NaAgGeBr4 (Imma, orthorhombic) by r2SCAN+rVV10 shifted to the HSE06 gap -> onset of direct absorption at 1 per μm 3.36 eV, theoretical onset above band gap 0.20 eV, onset of direct absorption at 10 per μm 3.80 eV, direct absorption at 589 nm 0.00 per μm, efficiency of an ideal solar cell 0.5 μm thick by direct absorption 1.8 %